First-principles data

With SevenNet-0 (machine-learned potential), we obtain for Pb2ZrNbO6 (space group R3m) an energy relative to the Fm-3m structure of -8.32 meV/atom.

Calculations on copper(I) telluride (space group Imm2) with revPBE+D3 (remark: doubtful: it includes the strain energy of another functional's geometry) yield an energy relative to the Fm-3m structure of -55.96 meV/atom.